First-principles data

We ran optB88-vdW//rev-vdW-DF2 on the reaction Rh(acac)* + H* → Rh* + Hacac* on Rh(100) (Hacac: acetylacetone (enol), acac: acetylacetonate) (remark: this method puts whole depositions too far uphill) and found that its energy of reaction with all species adsorbed separately is 0.05 eV.